Simulation summary

monoclinic Ni₂Pt₃Co (C2/m, no. 12) / GGA-PBEsol / lattice constant a 13.58 Å / lattice constant b 2.671 Å / lattice constant c 4.497 Å / density 16.32 g/cm³ / mean distance to the nearest neighbour 2.577 Å / β of the conventional cell 108.2 °
zeta-Nb₂O₅, substitutional Li on the Nb site, substituted fraction x = 1/8 / r²SCAN / lattice constant a 12.83 Å / lattice constant b 4.931 Å / lattice constant c 5.584 Å / mean distance from the doped site to its 6 nearest neighbours 2.053 Å / change in volume per atom 1.364 %